Calculated properties

When oxygen-site phosphorus ($\mathrm{P_{O}}$) in bixbyite indium(III) oxide (space group Ia-3) (spin state with total moment 1 μB for defect charge +2 and 0 μB for defect charge +1) is calculated with HISS (remark: it has rearranged away from the named sites; one charge is never the lowest (negative U); the host also self-traps holes; such values missed their lab check), the vertical emission energy for radiative hole capture at charge state +1 is 1.11 eV and the vertical absorption energy for exciting a valence band electron to the defect at charge +2 is 3.01 eV. We ran RPBE//rev-vdW-DF2 on CH$_{3}$CHCH adsorbed on the N/Ti termination of TiN(100) (remark: the same calculation in rev-vdW-DF2 missed its lab check) and found that its formation energy (reference species: CH$_{4}$(g), H$_{2}$(g)) is 3.94 eV.